Computed values

crystal; space group; case; functional; result
alpha-titanium; -; +2.4% biaxial strain in the (10-10) plane; DFT (PBEsol); lowest ω_opt(Γ) (< 0 if imaginary) 121.4 cm-1
SnIn2ZnSb4; I-42m; -; PET-OMat-S (machine-learned potential); "lowest ω_opt(Γ) (< 0 if imaginary) 39.31 cm-1; average κ_L at 300 K 8.080 W m-1 K-1; phonon thermal conductivity perpendicular to the c-axis at 300 K 7.935 W m-1 K-1; c-axis lattice thermal conductivity at 300 K 8.372 W m-1 K-1; κ_l,avg (300 K, no isotope scattering) 8.161 W m-1 K-1"
Cd4CsP2As; P4/mmm; on the lattice of CsMg4P2As; DFT (PBEsol); lowest ω_opt(Γ) (< 0 if imaginary) 40.74 cm-1
Sn2Ag4Se3STe2; P1; -; r2SCAN meta-GGA; lowest ω_opt(Γ) (< 0 if imaginary) 21.60 cm-1
C2BrNO; P-1; -; r²SCAN+D3(BJ); lowest ω_opt(Γ) (< 0 if imaginary) 36.93 cm-1
ZnNiPtZr; I-4m2; -; HSE06 hybrid DFT; lowest ω_opt(Γ) (< 0 if imaginary) 87.19 cm-1
PdAgAu6; Cmmm; -; PET-MAD-S 1.6 (machine-learned potential); lowest ω_opt(Γ) (< 0 if imaginary) 57.54 cm-1
Ca3BaS4; P4/mmm; -; r2SCAN meta-GGA; lowest ω_opt(Γ) (< 0 if imaginary) 61.94 cm-1